{"compound": "Ag12AlSn3", "space_group": "P4/mmm", "method": "DFT (r2SCAN)", "theoretical band gap with SOC [eV]": 0.00}